Computed values

| Compound | System | Theory | Remark | ¹⁷O quadrupolar coupling constant C_Q [MHz] | η (EFG) |
|---|---|---|---|---|---|
| InGaZnO₄ (amorphous, low density, 5.24 g/cm³) | O atom (bonded to 1 In, 1 Ga and 1 Zn; 2.82 Å from the defect) at an O vacancy holding one H (charge -1; as H on metal; the missing O was bonded to 2 Ga and 1 Zn; nearest metals Ga at 1.8 Å, Ga at 1.9 Å, Zn at 2.4 Å, Zn at 3.1 Å and Zn at 3.3 Å) | r²SCAN | such values missed their lab check; a learned potential made the glass; metals trap two of the electrons, and in HSE06 such forms are almost never as stable as charge +1; the sign means little, as η is near 1 | 5.27 | 0.94 |